Calculated properties

[a mean-field microkinetic model on optB88-vdW//rev-vdW-DF2 (worse than guessing on published processes)] thermal ALD of cobalt films on Co(0001) from CoCl2, with CH3CH(CH3)OH as the second reactant, doses: 10 Pa for 2 s then 100 Pa for 10 s, with 5 s purges (remark: this model missed its lab check; growth may be false or begin too cold, as the functionals may put it too far downhill; no growth of Co): net per-cycle Co growth at 300 °C = 0.057 atoms/nm²